DFT results

KNa11Rh6F36 [P3], (0001) surface | r²SCAN (remark: may be polar) | surface formation energy 0.2 J/m²